compound & symmetry & system & functional & V/N [Å3/atom] \\
\hline
Ge2SiN4 & P21/m & +1.6% biaxial strain in the (001) plane & LDA & 11.7 \\